InGaZnO4 with an amorphous structure, O atom (bonded to 2 Ga and 1 Zn; 3.58 Å from the defect) at an O vacancy holding two H (charge 0; as two H on metals; the missing O was bonded to 3 In and 1 Zn; nearest metals In at 2.1 Å, In at 2.3 Å, Zn at 2.3 Å, In at 2.4 Å and Zn at 2.9 Å) | r²SCAN (remark: not checked against measurements; a learned potential made the glass; includes a lasting rearrangement of the glass; with the core hole its sign may differ) | initial-state contribution to the O 1s binding energy shift from the average over O atoms in the defect-free film -0.58 eV | initial-state chemical shift of the O 1s XPS binding energy from the same atom's defect-free value 0.01 eV